Compound, Space group, System, Theory, Remark, Result, experiment
single Sc atom on freestanding 1H-WSe2 monolayer with an Se divacancy formed by removing the top and bottom Se atoms of one column, -, -, RPBE on r²SCAN+rVV10 geometries, the same calculation in r2SCAN+rVV10 missed its lab check, "binding energy (at its deepest site, against the free atom, positive if bound) 3.40 eV; energy relative to the free atom (at the transition state for passing through) -0.33 eV; energy relative to an adatom on the pristine sheet (at its deepest site) -2.49 eV; energy relative to an adatom on the pristine sheet (at the transition state for passing through) 0.58 eV", -
"single W atom on S-deficient freestanding monolayer 1H-NbS2, one S atom removed from the top surface", -, -, r²SCAN+rVV10 on rev-vdW-DF2 geometries, "not checked against measurements; noisy, as this method makes the sheet falsely magnetic; a lower state that displaces an atom of the sheet isn't counted", barrier to pass through the sheet from its deepest site 1.57 eV, -
"SiH2(ads) on TiN(111) with NH termination, one NH on every next nitrogen lattice site", -, "coverage 1.08 per nm², intact", rev-vdW-DF2, an idealized termination, shortest bond from adsorbate Si to surface N 1.75 Å, -
hydroxylated w-ZnO(0001) with a bridging OH coverage of 5.6 nm⁻², -, "surface O atom (bonded to H and Zn, and to Hf of the adsorbate; donating an H bond to O; 0.6 Å above the adsorbate-free surface's top heavy atom) beside the adsorbed product of the step O-H* + HfCl4 → O-HfCl3* + HCl, coverage 0.92 per nm²", r²SCAN ΔSCF on r²SCAN+rVV10 geometries, "its lab check passed, but had no case like this; the slab has an unscreened polarization field; the product may have lower forms", final-state (screening) part of the O 1s shift (relative to the substrate's own line) 0.75 eV, -
amorphous In-Ga-Zn oxide (In:Ga:Zn = 10:1:1), -, "Zn atom (bonded to 4 O at 1.93 to 2.01 Å), defect-free, quenched sample 4", LAK on r²SCAN geometries, such values missed their lab check; a learned potential made the glass, quadrupole coupling C_Q of ⁶⁷Zn 26.2 MHz, -
Ni2Al3, "P-3m1, trigonal", oxygen interstitial, LAK + defect scattering theory, not checked against measurements; another form has nearly the same energy, residual resistivity in the dilute limit (averaged over directions) 16.5 μΩ cm per at.%, -
[MoO3(O2)]²⁻ dianion in the aqueous phase, -, "roughly trigonal bipyramidal, singlet, ligand bound by 2 O; ligand, in any protonation state: peroxide", ωB97M-V/SMD//B3LYP-D4 with no outer waters, -, HOMO energy -8.901 eV; LUMO energy (may be a diffuse state) 1.093 eV; continuum solvation energy -907.0 kJ/mol; dipole moment (about the center of mass) 0.52 D, -
AlN in the wurtzite structure with 12.5% Mg and 12.5% Hf cation substitution in the form of all-dopant cation columns along the c direction, -, "stress-free, Al36Mg6Hf6N48 cell", PBEsol, -, static permittivity perpendicular to c (at fixed strain) 9.00; static permittivity along c (at fixed strain) 12.65, -
bare (110) face of molybdenum, -, "reaction [O]* + Mo(CO)6 → [O]Mo(CO)5* + CO at a full inhibitor layer of butanoic acid (bound by nPrCOOH → C4H7O* + O* + ½ H2; 3.9 per nm²), 1.54 nm² cell", optB88-vdW//r²SCAN+rVV10, not checked against measurements, reaction energy (from the separated reactants to the adsorbed products) 0.70 eV, -
"MeSH adsorbed on bare cubic TaN(100), distorted", -, "coverage 0.65 per nm², intact", RPBE, "the same calculation in r2SCAN+rVV10 missed its lab check; the thin slab distorts; the surface is metastable, as it has a lower form", adsorption energy (negative if bound) -0.31 eV, -
"Pd/Pd(111), single adatom at an A-type step", -, -, transition-state theory on r²SCAN+rVV10 with PBEsol's prefactor, "this method missed its lab check on barriers; the slab's magnetism may be an artefact; only a scale, as the barrier is under 3 kT", rate per path of hopping on the terrace (250 °C) 1e+11 s⁻¹; rate per path of hopping on the terrace (400 °C) 2e+11 s⁻¹, -
amorphous In-Ga-Zn oxide (In:Ga:Zn = 4:1:1), -, "Ga atom (with a share of the trapped electrons; neighbours O at 1.81, 1.87 and 1.93 Å; nearest metal In at 2.90 Å; 1.49 Å from the defect) at an O vacancy (charge 0; the missing O was bonded to 3 In and 1 Ga; nearest metals Ga at 1.5 Å, In at 1.8 Å, In at 2.3 Å, In at 2.8 Å and In at 3.8 Å)", r2SCAN, not checked against measurements; a learned potential made the glass; with the core hole its sign may differ, initial-state Ga 1s binding-energy shift (relative to its element's mean in the defect-free film) 0.32 eV; initial-state Ga 1s binding-energy shift (relative to the same atom without the defect) 0.38 eV, -
"Al,Gd-codoped polar orthorhombic (Pca2_1) HfO2 with Al on 3.12% and Gd on 3.12% of the cation sites and compensating vacancies on 1.56% of the O sites", -, "stress-free, one quasi-random Hf30AlGdO63 cell, uniform polarization reversal with the polar and spacer layers swapping roles", PBEsol, not checked against measurements, "energy of the reversed state relative to the start, with the dopants left in place 21.1 meV per formula unit; spontaneous polarization (half the charge switched along c) 47.9 μC/cm²", -
Cu(111) with adsorbed CH3C(CH2)CH3, -, -, rev-vdW-DF2, this method missed its lab check on binding energies, harmonic free energy of adsorption at 10 Pa (200 °C) 0.65 eV; harmonic free energy of adsorption at 10 Pa (300 °C) 0.88 eV; harmonic free energy of adsorption at 10 Pa (400 °C) 1.10 eV, -
the aqueous cleavage of the Si-H bond of SiF3-H by HF, -, "3 further explicit waters, etchant at 1 mol/L, associative path", ωB97M-V/SMD//B3LYP-D4, this method missed its lab check, gas-phase electronic part of the Gibbs energy barrier at 25 °C 131.4 kJ/mol; continuum solvation part of the Gibbs energy barrier at 25 °C -85.5 kJ/mol; zero-point part of the Gibbs energy barrier at 25 °C -3.9 kJ/mol; thermal enthalpy part of the Gibbs energy barrier at 25 °C -4.3 kJ/mol; entropic (-TΔS) part of the Gibbs energy barrier at 25 °C 10.5 kJ/mol, -
amorphous In-Zn-O with In:Zn = 5:1, -, "In atom (bonded to 5 O; to 6 O without the defect; 2.45 Å from the defect) at an O vacancy (charge +2; the missing O was bonded to 4 In and 1 Zn; nearest metals Zn at 2.2 Å, In at 2.5 Å, In at 2.6 Å, In at 2.7 Å and In at 2.8 Å)", HSE06 on r²SCAN geometries, "such values missed their lab check, which had only other elements; a learned potential made the glass", quadrupole coupling C_Q of ¹¹⁵In 82 MHz, -
amorphous phase of In-Ga-Zn-O with 3:1:2 cation stoichiometry, -, "Ga atom (bonded to 4 O; 2.90 Å from the defect) at an O vacancy holding one H (charge +1; as H on metal; the missing O was bonded to 1 In, 1 Ga and 2 Zn; nearest metals Zn at 2.0 Å, Zn at 2.0 Å, In at 2.5 Å, Ga at 2.9 Å and Ga at 3.2 Å)", r2SCAN, such values missed their lab check; a learned potential made the glass, quadrupole coupling C_Q of ⁷¹Ga 20.0 MHz; field-gradient asymmetry η 0.28, -
fluorite-type NbH2, Fm-3m, -, rev-vdW-DF2, -, "highest phonon frequency, without LO-TO splitting 1392 cm-1; zero-point energy 0.163 eV/atom; vibrational entropy at 298 K per mole of formula units 35.0 J/(mol K)", -
gaseous GeCl2(NH3), -, name: amminedichlorogermanium, ωB97M-V without VV10//ωB97X-D3(BJ), not checked against measurements, mean static electronic polarizability 11.3 Å³, -
AlAs (aluminum arsenide), -, titanium interstitial, r2SCAN, -, "distance from the Ti atom to its nearest neighbour, Al (charge +2) 2.63 Å; distance from the Ti atom to its nearest neighbour, Al (charge +1) 2.60 Å", -
the reaction CCHCHC(CH)CHC* → CCHCHC(C)CHC* + H* on Ru(0001), -, -, harmonic transition-state theory on r²SCAN+rVV10//rev-vdW-DF2, the same calculation in rev-vdW-DF2 missed its lab check on barriers, "log10 of the forward rate constant in s⁻¹ (200 °C) 10.1; log10 of the forward rate constant in s⁻¹ (300 °C) 10.7; log10 of the forward rate constant in s⁻¹ (400 °C) 11.2; log10 of the backward rate constant in s⁻¹ (300 °C, per site at unit coverages) 7.7", -
Si (silicon), -, "carbon interstitial paired with a substitutional arsenic dopant, net spin 1 μB at charge 0 and 0 μB at charge -1", HSE06, it has rearranged away from the named sites, mass-weighted displacement ΔQ between the charge states (0/-1) 0.89 amu^½ Å; largest displacement of an atom between the charge states (0/-1) 0.05 Å, -
V3GeC, Cmcm, "r2SCAN structure, axes a < c < b", HSE06 + Boltzmann transport with a constant mean free path, the same calculation in r2SCAN missed its lab check; so anisotropic that a polycrystal's value can lie far from the mean, apparent carrier density from the size of the mean Hall coefficient at 295 K 1.91 ×10²² cm⁻³; Hall mobility at 295 K per nm of mean free path 2.08 cm²/(V s), -
Ag (silver), "Fm-3m, cubic", "(775) surface, unreconstructed, vicinal to (111)", RPBE on rescaled PBEsol geometries, not checked against measurements, surface energy 0.60 J/m², Ag (Fm-3m): mean surface energy = 1.14 J/m²
"AlN(10-10), with one OH on each top Al and one H on each top N, after replacing 1.1 OH per nm² by F", -, 0.93 nm² cell, HSE06//r²SCAN+rVV10, the starting surface has a lower form, shift of the vacuum level from the unmodified surface (against the potential deep in the slab) 0.24 eV, -
Hf(NEtMe)4 adsorbed on β-Si3N4(0001) with 6.0 OH and 6.0 NH per nm², -, "coverage 0.67 per nm², reacted: HfC12H33N4 (with H from the surface, on O)", r²SCAN+rVV10, "not checked against measurements; the surface is metastable, as it has a lower form; other products may be lower", reactive adsorption energy from the gas (negative if exothermic) -2.03 eV, -
O vacancy near the amorphous Al2O3/amorphous InGa3Zn2O8 interface, -, 2.0 Å into the amorphous Al2O3 from interface 1, r2SCAN, one site in one model; shallow levels aren't counted; includes a wider rearrangement of the stack; a lower structure may be missing, stable charge across the gap of amorphous InGa3Zn2O8 2 e, -
LuNiAl2, "Cmcm, orthorhombic", "r2SCAN structure, axes a < c < b", LAK + Boltzmann transport with a constant mean free path, not checked against measurements, "transverse orbital magnetoresistance Δρ/ρ (averaged over three axes, with field times mean free path at 100 T nm) 0.93 %; transverse orbital magnetoresistance Δρ/ρ (averaged over three axes, with field times mean free path at 1000 T nm) 24 %; longitudinal orbital magnetoresistance Δρ/ρ (averaged over three axes, with field times mean free path at 100 T nm) 0.38 %; longitudinal orbital magnetoresistance Δρ/ρ (averaged over three axes, with field times mean free path at 1000 T nm) 8.8 %", -
"free-standing ZrO2 slab (parent phase: polar orthorhombic Pca21, orientation: (011), cation layers: 8)", -, "polar axis c, at +1.5% biaxial strain, with 1 × (OH⁻ added on the positive face and H⁺ added on the negative face) per 39 Å² cell", PBEsol on r²SCAN+rVV10 geometries, "not checked against measurements; rough, as the bare film leaves this phase", "energy change from the bare film (per pair of charges put on the faces, taking up H2O, negative if favorable) -0.660 eV", -
amorphous Ga-Zn-O with Ga:Zn = 1:5, -, "Ga atom (bonded to 4 O; 3.91 Å from the defect) at interstitial H (charge -1; as a hydroxyl; nearest metals Zn at 2.5 Å, Zn at 2.6 Å, Zn at 2.7 Å, Zn at 3.0 Å and Zn at 3.0 Å)", r2SCAN, "not checked against measurements; a learned potential made the glass; it may ionize in a larger cell; metals trap two of the electrons, and in HSE06 such forms are almost never as stable as charge +1; without the cell's charged background, about 0.2 eV higher per unit of positive charge; with the core hole its sign may differ", initial-state Ga 1s binding-energy shift (relative to its element's mean in the defect-free film) -0.54 eV; initial-state Ga 1s binding-energy shift (relative to the same atom without the defect) -0.11 eV, -
gaseous Ru(acac)2(CO)2⁺, -, "doublet, cation of: bis(acetylacetonato)dicarbonylruthenium", ωB97X-D3(BJ), -, Hirshfeld charge on the Ru atom 0.56 e; Hirshfeld charge on each acetylacetonato ligand 0.06 e; Hirshfeld charge on each carbonyl ligand 0.16 e; Hirshfeld spin population on the Ru atom 0.60; Hirshfeld spin population on each acetylacetonato ligand 0.20; Hirshfeld spin population on each carbonyl ligand 0.01, -
free pair of neutral manganese and cobalt atoms, -, "lowest electronic state found, spin-unrestricted", scalar-relativistic r²SCAN, -, expectation value of S² (0.6 Å apart) 6.00; expectation value of S² (0.7 Å apart) 6.03; expectation value of S² (0.8 Å apart) 6.03; expectation value of S² (0.9 Å apart) 2.18; expectation value of S² (1 Å apart) 2.01; expectation value of S² (1.1 Å apart) 2.01, -